Simulation summary

* ScBa2SbO6 (P4/mmm): PBEsol stiffness matrix element C33 253.5 GPa, stiffness matrix element C44 87.74 GPa, Poisson's ratio (Voigt–Reuss–Hill average) 0.229, longitudinal sound speed in the polycrystalline material 6.446 km s⁻¹, polycrystalline shear wave velocity 3.822 km s⁻¹, Debye temperature from elastic wave velocities 525.1 K
* MgGeN2 (R3m): PBE+D3(BJ) stiffness matrix element C33 291.2 GPa, stiffness matrix element C44 42.63 GPa, Poisson's ratio (Voigt–Reuss–Hill average) 0.292, longitudinal sound speed in the polycrystalline material 6.970 km s⁻¹, polycrystalline shear wave velocity 3.775 km s⁻¹, Debye temperature from elastic wave velocities 543.8 K
* HfS2 (P-3m1), on the lattice of HfSe2: rev-vdW-DF2 stiffness matrix element C33 3.55 GPa, stiffness matrix element C44 4.33 GPa, Poisson's ratio (Voigt–Reuss–Hill average) 0.099
* In2LaN3 (P-3m1): r2SCAN stiffness matrix element C33 280.9 GPa, stiffness matrix element C44 63.75 GPa
* ScBN2 (P4/mmm): PBE stiffness matrix element C33 325.1 GPa, stiffness matrix element C44 109.8 GPa
* AlPO4 (I-4): PBE stiffness matrix element C33 62.43 GPa, stiffness matrix element C44 21.10 GPa, Poisson's ratio (Voigt–Reuss–Hill average) 0.083, longitudinal sound speed in the polycrystalline material 4.970 km s⁻¹, polycrystalline shear wave velocity 3.353 km s⁻¹, Debye temperature from elastic wave velocities 434.3 K; vs measured: AlPO4 (α-quartz type, P3121): Poisson's ratio 0.09 (298 K, Hill average from single-crystal constants, ultrasonic pulse), longitudinal speed of sound 5.29 km/s (298 K, Hill average from single-crystal constants, ultrasonic pulse), transverse speed of sound 3.55 km/s (298 K, Hill average from single-crystal constants, ultrasonic pulse), Debye temperature 492.5 K (298 K, from elastic constants, ultrasonic pulse)
* BiSbS3 (R3m): PBE+D3(BJ) stiffness matrix element C33 40.69 GPa, stiffness matrix element C44 23.83 GPa
* AlGaSb2 (P-4m2): LDA stiffness matrix element C33 84.60 GPa, stiffness matrix element C44 39.72 GPa, Poisson's ratio (Voigt–Reuss–Hill average) 0.264, Vickers hardness H_V from an empirical formula 4.739 GPa, longitudinal sound speed in the polycrystalline material 4.431 km s⁻¹, polycrystalline shear wave velocity 2.508 km s⁻¹; vs measured: Al0.5Ga0.5Sb (alloy, F-43m): Knoop hardness 335 kgf/mm², or 3.29 GPa (polycrystal)
* Ga2PAs (P3m1): PBEsol stiffness matrix element C33 171.2 GPa, stiffness matrix element C44 38.20 GPa, Poisson's ratio (Voigt–Reuss–Hill average) 0.244, Vickers hardness H_V from an empirical formula 7.146 GPa, longitudinal sound speed in the polycrystalline material 5.413 km s⁻¹, polycrystalline shear wave velocity 3.148 km s⁻¹
* LiO4I (I41/a): PBE stiffness matrix element C33 6.87 GPa, stiffness matrix element C44 10.86 GPa, Poisson's ratio (Voigt–Reuss–Hill average) 0.226, longitudinal sound speed in the polycrystalline material 2.728 km s⁻¹, polycrystalline shear wave velocity 1.623 km s⁻¹, Debye temperature from elastic wave velocities 217.1 K
* 2H-AlP: r2SCAN stiffness matrix element C33 186.6 GPa, stiffness matrix element C44 41.10 GPa, Poisson's ratio (Voigt–Reuss–Hill average) 0.266, Vickers hardness H_V from an empirical formula 7.570 GPa, longitudinal sound speed in the polycrystalline material 8.197 km s⁻¹, polycrystalline shear wave velocity 4.628 km s⁻¹; vs measured: AlP (zincblende, F-43m): Vickers hardness 9.4 GPa
* TaScPb2O6 (P4/mmm): LDA stiffness matrix element C33 338.3 GPa, stiffness matrix element C44 64.79 GPa, Poisson's ratio (Voigt–Reuss–Hill average) 0.293, longitudinal sound speed in the polycrystalline material 5.743 km s⁻¹, polycrystalline shear wave velocity 3.106 km s⁻¹, Debye temperature from elastic wave velocities 439.2 K